Simulation summary

Crystal & Symmetry & System & Functional & Remark & Result \\
\hline
rhombohedral Ag$_{3}$Cs$_{2}$FrSb$_{2}$ & R-3m, No. 166 & - & r²SCAN & - & formation enthalpy -0.43 eV atom⁻¹ \\
post-aragonite CCaO$_{3}$ & - & at 8 GPa & r²SCAN & doubtful: the result may have an error that comes from the set-up or the analysis & electron band mass 1.99 m_e \\
tetragonal Pb$_{2}$SnSrTe$_{4}$ & P4/mmm, No. 123 & +2.25% shear strain between [110] and [001] & HSE & - & electron band mass 0.15 m_e \\
BaCu2GeS4 & I-42m & - & HSE & doubtful: two programs disagree under PBEsol & optical constant k at λ = 589 nm 0.000; n at 193 nm 2.608 \\